## cubic BaSrCaSeO$_6$ [F$\bar{4}$3m, no. 216], electrons in the conduction band
HSE06 + SOC results
Seebeck coefficient at 300 K (doping 1e+18 per cm³): -405 μV/K
Seebeck coefficient at 300 K (doping 1e+19 per cm³): -214 μV/K
Seebeck coefficient at 300 K (doping 1e+20 per cm³): -70 μV/K
Seebeck coefficient at 300 K (doping 1e+21 per cm³): -43 μV/K

## monoclinic Ag$_2$SeO$_3$ [P2$_1$/c, no. 14], p-type carriers
r2SCAN + SOC results
Seebeck coefficient at 300 K (doping 1e+18 per cm³): 744 μV/K
Seebeck coefficient at 300 K (doping 1e+19 per cm³): 546 μV/K
Seebeck coefficient at 300 K (doping 1e+20 per cm³): 348 μV/K
Seebeck coefficient at 300 K (doping 1e+21 per cm³): 156 μV/K

## tetragonal Hf$_3$GeO$_8$ [I$\bar{4}$2m, no. 121], p-type carriers
r2SCAN + SOC results
Seebeck coefficient at 300 K (doping 1e+18 per cm³): 683 μV/K
Seebeck coefficient at 300 K (doping 1e+19 per cm³): 486 μV/K
Seebeck coefficient at 300 K (doping 1e+20 per cm³): 294 μV/K
Seebeck coefficient at 300 K (doping 1e+21 per cm³): 147 μV/K

## tetragonal CaC$_4$O$_4$ [I4$_1$/amd, no. 141], electrons in the conduction band
r2SCAN + SOC results
Seebeck coefficient at 300 K (doping 1e+18 per cm³): -674 μV/K
Seebeck coefficient at 300 K (doping 1e+19 per cm³): -476 μV/K
Seebeck coefficient at 300 K (doping 1e+20 per cm³): -281 μV/K
Seebeck coefficient at 300 K (doping 1e+21 per cm³): -111 μV/K

## SrTeS2 [No. 15], holes in the valence band
r2SCAN + SOC results
remark: The undoped crystal's own electrons and holes change the coefficient by 10 μV/K or more up to 10¹⁹ per cm³ at 900 K, and the second set's often at heavier doping and lower temperature too. Those values, of which some even have their sign reversed, hang on the gap, and on giving electrons and holes the same relaxation time. r2SCAN usually makes a gap too narrow. HSE06 gives these bands a gap of 1.45 eV
Seebeck coefficient at 300 K (doping 1e+18 per cm³): 708 μV/K
Seebeck coefficient at 300 K (doping 1e+19 per cm³): 510 μV/K
Seebeck coefficient at 300 K (doping 1e+20 per cm³): 313 μV/K
Seebeck coefficient at 300 K (doping 1e+21 per cm³): 123 μV/K

## rhombohedral Tl$_2$O [R$\bar{3}$m, no. 166], p-type carriers
r2SCAN + SOC results
remark: The undoped crystal's own electrons and holes change the coefficient by 10 μV/K or more up to 10¹⁸ per cm³ at 600 K and up to 10¹⁹ at 900 K, and the second set's often at heavier doping and lower temperature too. Those values, of which some even have their sign reversed, hang on the gap, and on giving electrons and holes the same relaxation time. r2SCAN usually makes a gap too narrow. HSE06 gives these bands a gap of 0.89 eV
Seebeck coefficient at 300 K (doping 1e+18 per cm³): 642 μV/K
Seebeck coefficient at 300 K (doping 1e+19 per cm³): 445 μV/K
Seebeck coefficient at 300 K (doping 1e+20 per cm³): 253 μV/K
Seebeck coefficient at 300 K (doping 1e+21 per cm³): 87 μV/K

## rhombohedral CdInPSe [R3m, no. 160], p-type carriers
r2SCAN + SOC results
remark: The undoped crystal's own electrons and holes change the coefficient by 10 μV/K or more up to 10¹⁸ per cm³ at 900 K, and the second set's often at heavier doping and lower temperature too. Those values hang on the gap, and on giving electrons and holes the same relaxation time. r2SCAN usually makes a gap too narrow. HSE06 gives these bands a gap of 1.29 eV
Seebeck coefficient at 300 K (doping 1e+18 per cm³): 469 μV/K
Seebeck coefficient at 300 K (doping 1e+19 per cm³): 283 μV/K
Seebeck coefficient at 300 K (doping 1e+20 per cm³): 136 μV/K
Seebeck coefficient at 300 K (doping 1e+21 per cm³): 54 μV/K

## cubic Be$_3$N$_2$, p-type carriers
r2SCAN + SOC results
Seebeck coefficient at 300 K (doping 1e+18 per cm³): 651 μV/K
Seebeck coefficient at 300 K (doping 1e+19 per cm³): 453 μV/K
Seebeck coefficient at 300 K (doping 1e+20 per cm³): 258 μV/K
Seebeck coefficient at 300 K (doping 1e+21 per cm³): 91 μV/K